DD-r2SCAN + one-dimensional multiphonon theory with HSE06 coupling gives the complex formed by a W substitutional on In and a Zn antisite on the Ga site in IGZO (InGaZnO4) in P2/m (with an ordered cation distribution, In sublattice site surrounded by 6 O at 2.19 Å on average, net spin moment 0 μB when the charge is +2 and 1 μB when it is +1) (remark: near or past the s-wave limit, so it only shows fast capture; such values missed their lab check badly, and real capture can be far faster) an electron trapping cross-section at 300 K, direct multiphonon mechanism, trap charge +2 before capture of 6e-13 cm².